{"formula": "Ag3Pt", "sg": "C2/m, no. 12", "xc": "MACE-MPA-0 (machine-learned potential)", "Voigt–Reuss–Hill shear modulus [GPa]": 37.43, "E_VRH [GPa]": 101.2, "ν (Hill average)": 0.352, "polycrystalline longitudinal elastic wave velocity v_l [km/s]": 3.613, "aggregate shear-wave velocity V_S [km/s]": 1.727, "Debye characteristic temperature from elastic data [K]": 224.2}
{"formula": "Sr2LiNS", "sg": "P4/mmm, no. 123", "xc": "SevenNet-l3i5 (machine-learned potential)", "Voigt–Reuss–Hill shear modulus [GPa]": 29.51, "E_VRH [GPa]": 74.20, "C11 [GPa]": 106.5, "C12 [GPa]": 37.61, "C13 [GPa]": 20.23, "C33 [GPa]": 93.03}
{"formula": "CdZnHfSc", "sg": "P4mm, no. 99", "xc": "PET-OMat-S (machine-learned potential)", "Voigt–Reuss–Hill shear modulus [GPa]": 29.21, "E_VRH [GPa]": 78.61, "C11 [GPa]": 107.8, "C12 [GPa]": 68.52, "C13 [GPa]": 81.31, "C33 [GPa]": 87.87}
{"formula": "Sn3AgSr2", "sg": "Cm, no. 8", "xc": "MACE-MPA-0 (machine-learned potential)", "Voigt–Reuss–Hill shear modulus [GPa]": 13.48, "E_VRH [GPa]": 35.63, "ν (Hill average)": 0.321, "polycrystalline longitudinal elastic wave velocity v_l [km/s]": 2.923, "aggregate shear-wave velocity V_S [km/s]": 1.500, "Debye characteristic temperature from elastic data [K]": 161.8}
{"formula": "Au2ScBa", "sg": "P4/mmm, no. 123", "xc": "PET-OMat-S (machine-learned potential)", "Voigt–Reuss–Hill shear modulus [GPa]": 21.49, "E_VRH [GPa]": 57.36, "C11 [GPa]": 77.12, "C12 [GPa]": 42.41, "C13 [GPa]": 45.24, "C33 [GPa]": 105.9}
{"formula": "Ca4BiTe2Br", "sg": "I4/mmm", "xc": "PET-OMat-S (machine-learned potential)", "Voigt–Reuss–Hill shear modulus [GPa]": 19.96, "E_VRH [GPa]": 49.47, "C11 [GPa]": 76.10, "C12 [GPa]": 13.01, "C13 [GPa]": 13.52, "C33 [GPa]": 55.05}
{"formula": "PbCdPAs", "sg": "R3m, no. 160", "xc": "PET-OMAD-S (machine-learned potential)", "Voigt–Reuss–Hill shear modulus [GPa]": 16.05, "E_VRH [GPa]": 43.25, "C11 [GPa]": 84.71, "C12 [GPa]": 43.64, "C13 [GPa]": 23.76, "C33 [GPa]": 76.84}
{"formula": "Sr3Sc2Ag2O5Se2", "sg": "I4/mmm", "xc": "MACE-MPA-0 (machine-learned potential)", "Voigt–Reuss–Hill shear modulus [GPa]": 41.46, "E_VRH [GPa]": 105.6, "C11 [GPa]": 147.1, "C12 [GPa]": 75.84, "C13 [GPa]": 45.61, "C33 [GPa]": 97.64}
{"formula": "WMoGa", "sg": "I4mm", "xc": "PET-OMat-S (machine-learned potential)", "Voigt–Reuss–Hill shear modulus [GPa]": 84.72, "E_VRH [GPa]": 222.4, "C11 [GPa]": 286.2, "C12 [GPa]": 163.7, "C13 [GPa]": 153.9, "C33 [GPa]": 267.0}
{"formula": "ScYF6", "sg": "Fm-3m, no. 225", "xc": "PET-MAD-S 1.6+D3(BJ) (machine-learned potential)", "Voigt–Reuss–Hill shear modulus [GPa]": 35.04, "E_VRH [GPa]": 92.71, "C11 [GPa]": 228.7, "C12 [GPa]": 16.53, "C44 [GPa]": 12.92, "ν (Hill average)": 0.323}
{"formula": "Mg2Ca2Sr2SbAsP2", "sg": "Cm, no. 8", "xc": "PBEsol", "Voigt–Reuss–Hill shear modulus [GPa]": 31.37, "E_VRH [GPa]": 76.44, "highest Γ-point phonon frequency of the simulation cell [cm-1]": 303.6, "ΔE_mix vs. Cm Sr2Ca2Mg2AsP3 and Cm Sr2Ca2Mg2Sb3As [meV atom⁻¹]": 11.99, "ν (Hill average)": 0.219, "polycrystalline longitudinal elastic wave velocity v_l [km/s]": 4.920}
{"formula": "Al2Ga2InN5", "sg": "Imm2, no. 44", "xc": "PBEsol", "Voigt–Reuss–Hill shear modulus [GPa]": 96.81, "E_VRH [GPa]": 246.4, "ν (Hill average)": 0.273, "Vickers hardness (empirical model) [GPa]": 14.62, "polycrystalline longitudinal elastic wave velocity v_l [km/s]": 7.596, "aggregate shear-wave velocity V_S [km/s]": 4.247}
{"formula": "YSc2Al6", "sg": "P6/mmm", "xc": "MACE-MPA-0 (machine-learned potential)", "Voigt–Reuss–Hill shear modulus [GPa]": 64.04, "E_VRH [GPa]": 150.2, "C11 [GPa]": 178.0, "C12 [GPa]": 38.89, "C13 [GPa]": 39.03, "C33 [GPa]": 112.5}
{"formula": "Cu3Au", "sg": "Pmmm, no. 47", "xc": "PET-OMat-S (machine-learned potential)", "Voigt–Reuss–Hill shear modulus [GPa]": 35.94, "E_VRH [GPa]": 99.38, "ν (Hill average)": 0.382, "polycrystalline longitudinal elastic wave velocity v_l [km/s]": 3.968, "aggregate shear-wave velocity V_S [km/s]": 1.731, "Debye characteristic temperature from elastic data [K]": 244.9, "lab value": "Cu3Au (fcc, Fm-3m): Young's modulus = 114.74 GPa (polycrystal); Cu3Au (ordered L1_2, Pm-3m): Debye temperature = 285 K (calorimetric)"}
{"formula": "Ta2Ni4Al5Ge", "sg": "I4/mmm", "xc": "SevenNet-0 (machine-learned potential)", "Voigt–Reuss–Hill shear modulus [GPa]": 30.72, "E_VRH [GPa]": 87.51, "highest Γ-point phonon frequency of the simulation cell [cm-1]": 356.1, "ν (Hill average)": 0.424, "polycrystalline longitudinal elastic wave velocity v_l [km/s]": 5.382, "aggregate shear-wave velocity V_S [km/s]": 1.952}
{"formula": "Mg2RbCsCl6", "sg": "Fm-3m, no. 225", "xc": "LDA", "Voigt–Reuss–Hill shear modulus [GPa]": 24.32, "E_VRH [GPa]": 60.93, "highest Γ-point phonon frequency of the simulation cell [cm-1]": 297.9, "ΔE_mix vs. Pm-3m RbMgCl3 and Pm-3m CsMgCl3 [meV atom⁻¹]": 1.052, "ν (Hill average)": 0.253, "polycrystalline longitudinal elastic wave velocity v_l [km/s]": 4.682}
{"formula": "IrRu5V2", "sg": "Amm2, no. 38", "xc": "PET-MAD-S 1.6 (machine-learned potential)", "Voigt–Reuss–Hill shear modulus [GPa]": 86.02, "E_VRH [GPa]": 229.9, "ν (Hill average)": 0.336, "polycrystalline longitudinal elastic wave velocity v_l [km/s]": 5.333, "aggregate shear-wave velocity V_S [km/s]": 2.650, "Debye characteristic temperature from elastic data [K]": 371.4}
{"formula": "Ga2AlIn3Sb6", "sg": "P31m, no. 157", "xc": "PET-MAD-S 1.6 (machine-learned potential)", "Voigt–Reuss–Hill shear modulus [GPa]": 23.90, "E_VRH [GPa]": 60.92, "highest Γ-point phonon frequency of the simulation cell [cm-1]": 296.5, "ΔE_mix vs. P3m1 InGaSb2 and P3m1 InAlSb2 [meV atom⁻¹]": 1.993, "ν (Hill average)": 0.274, "Vickers hardness (empirical model) [GPa]": 3.609}
{"formula": "Al4CuAg", "sg": "R-3m, no. 166", "xc": "PET-MAD-S 1.6 (machine-learned potential)", "Voigt–Reuss–Hill shear modulus [GPa]": 46.68, "E_VRH [GPa]": 120.8, "C11 [GPa]": 163.9, "C12 [GPa]": 70.06, "C13 [GPa]": 59.11, "C33 [GPa]": 174.6}
{"formula": "AlGa4P5", "sg": "Imm2, no. 44", "xc": "PET-OMat-S (machine-learned potential)", "Voigt–Reuss–Hill shear modulus [GPa]": 49.12, "E_VRH [GPa]": 121.3, "ν (Hill average)": 0.235, "Vickers hardness (empirical model) [GPa]": 7.417, "polycrystalline longitudinal elastic wave velocity v_l [km/s]": 6.220, "aggregate shear-wave velocity V_S [km/s]": 3.660}
{"formula": "In2Pt3S2", "sg": "R-3m, no. 166", "xc": "PET-OMAD-S (machine-learned potential)", "remark": "doubtful: the cell is unstable against strain in DFT", "Voigt–Reuss–Hill shear modulus [GPa]": 18.00, "E_VRH [GPa]": 50.38, "C11 [GPa]": 100.8, "C12 [GPa]": 88.13, "C13 [GPa]": 56.20, "C33 [GPa]": 152.8}
{"formula": "Sn7InAu2", "sg": "P1, no. 1", "xc": "PET-OMat-S (machine-learned potential)", "Voigt–Reuss–Hill shear modulus [GPa]": 11.47, "E_VRH [GPa]": 32.02, "highest Γ-point phonon frequency of the simulation cell [cm-1]": 129.9, "ΔE_mix vs. Ccce AuSn4 and Ccce AuIn4 [meV atom⁻¹]": -7.319, "ν (Hill average)": 0.396, "polycrystalline longitudinal elastic wave velocity v_l [km/s]": 2.804}
{"formula": "NbAlBa2O6", "sg": "P4/mmm, no. 123", "xc": "MACE-MPA-0 (machine-learned potential)", "Voigt–Reuss–Hill shear modulus [GPa]": 92.07, "E_VRH [GPa]": 227.7, "ν (Hill average)": 0.236, "polycrystalline longitudinal elastic wave velocity v_l [km/s]": 6.628, "aggregate shear-wave velocity V_S [km/s]": 3.894, "Debye characteristic temperature from elastic data [K]": 540.8}
{"formula": "Si2CSn", "sg": "Fmm2, no. 42", "xc": "PBEsol", "Voigt–Reuss–Hill shear modulus [GPa]": 51.79, "E_VRH [GPa]": 130.9, "ν (Hill average)": 0.264, "polycrystalline longitudinal elastic wave velocity v_l [km/s]": 6.292, "aggregate shear-wave velocity V_S [km/s]": 3.564, "Debye characteristic temperature from elastic data [K]": 442.0}
{"formula": "GeBi2Se4", "sg": "R-3m, no. 166", "xc": "GFN1-xTB (tight binding)", "Voigt–Reuss–Hill shear modulus [GPa]": 21.33, "E_VRH [GPa]": 56.74, "C11 [GPa]": 99.08, "C12 [GPa]": 40.27, "C13 [GPa]": 41.85, "C33 [GPa]": 65.11}
{"formula": "InAgRb2I4", "sg": "P2/m, no. 10", "xc": "PBEsol", "Voigt–Reuss–Hill shear modulus [GPa]": 5.59, "E_VRH [GPa]": 14.81, "ν (Hill average)": 0.324, "polycrystalline longitudinal elastic wave velocity v_l [km/s]": 2.152, "aggregate shear-wave velocity V_S [km/s]": 1.098}
{"formula": "Hg4Se3Te", "sg": "R3m, no. 160", "xc": "BEEF-vdW", "Voigt–Reuss–Hill shear modulus [GPa]": 10.86, "E_VRH [GPa]": 29.48, "C11 [GPa]": 52.73, "C12 [GPa]": 26.94, "C13 [GPa]": 23.33, "C33 [GPa]": 57.58}
{"formula": "In2HgMgF10", "sg": "P-1, no. 2", "xc": "r2SCAN", "Voigt–Reuss–Hill shear modulus [GPa]": 16.34, "E_VRH [GPa]": 42.12, "ν (Hill average)": 0.289, "polycrystalline longitudinal elastic wave velocity v_l [km/s]": 3.190, "aggregate shear-wave velocity V_S [km/s]": 1.738}
{"formula": "Al6CuTi", "sg": "Fm-3m, no. 225", "xc": "PET-OMAD-S (machine-learned potential)", "Voigt–Reuss–Hill shear modulus [GPa]": 44.70, "E_VRH [GPa]": 112.2, "C11 [GPa]": 125.6, "C12 [GPa]": 51.58, "C44 [GPa]": 50.68, "ν (Hill average)": 0.255}
{"formula": "AgYNa2I5Br", "sg": "P1, no. 1", "xc": "HSE06", "Voigt–Reuss–Hill shear modulus [GPa]": 4.51, "E_VRH [GPa]": 11.90, "highest Γ-point phonon frequency of the simulation cell [cm-1]": 188.1, "ν (Hill average)": 0.319, "polycrystalline longitudinal elastic wave velocity v_l [km/s]": 2.041, "aggregate shear-wave velocity V_S [km/s]": 1.052}
{"formula": "SnAuLa", "sg": "F-43m, no. 216", "xc": "PET-OMAD-S (machine-learned potential)", "Voigt–Reuss–Hill shear modulus [GPa]": 21.17, "E_VRH [GPa]": 57.98, "C11 [GPa]": 113.0, "C12 [GPa]": 54.30, "C44 [GPa]": 16.97, "ν (Hill average)": 0.369}
{"formula": "LaVO4", "sg": "Pban", "xc": "r2SCAN", "Voigt–Reuss–Hill shear modulus [GPa]": 54.27, "E_VRH [GPa]": 143.1, "ν (Hill average)": 0.318, "polycrystalline longitudinal elastic wave velocity v_l [km/s]": 6.223, "aggregate shear-wave velocity V_S [km/s]": 3.213}